Computed values

hydroxylated anatase TiO2(001) (4.7 terminal OH nm⁻²) after exchange of 1.6 OH nm⁻² for Cl (1.28 nm² cell) was studied in rev-vdW-DF2//r²SCAN+rVV10, where its shift of the vacuum level from the unmodified surface (against the potential deep in the slab) equals 0.45 eV.
Within DFT-r2SCAN, an O atom (bonded to 2 Ga and 1 Zn; 3.22 Å from the defect) at an O vacancy (charge +2; the missing O was bonded to 1 In and 2 Ga; nearest metals Ga at 2.3 Å, In at 2.3 Å, Ga at 2.8 Å, Ga at 3.2 Å and Ga at 3.2 Å) in amorphous multicomponent oxide with In, Ga and Zn cations in a mole ratio of 1:3:2 (remark: such values missed their lab check; a learned potential made the glass; the sign means little, as η is near 1) is found to have a quadrupole coupling C_Q of ¹⁷O of 3.96 MHz and a field-gradient asymmetry η of 0.93.
Within PBE0-D3(BJ)/SMD//B3LYP-D4, the formation of H2 and GeH2(OH)(SiH3) from H2O and SiH3(GeH3) in aqueous solution (undissociated molecules at 1 mol/L in pure water, no explicit solvent) (remark: checked against only a few measurements) is found to have a Gibbs energy of reaction at 25 °C of 12.2 kJ/mol.
Within r²SCAN + T-matrix and Boltzmann transport, Ti substituting for B (TiB) in c-boron monoarsenide (neutral, 1 unpaired electron, Ti relaxed off the site, like an interstitial beside a vacancy, 1e20 defects/cm³, 300 K, relaxation-time approximation) (remark: this method missed its lab check; leaves out scattering by the defect's spin or reorientation; rough, as its electronic state depends on the k-points) is found to have a phonon frequency (below which 50% of the heat is carried) of 1.1 THz and a phonon mean free path (below which 50% of the heat is carried) of 2400 nm.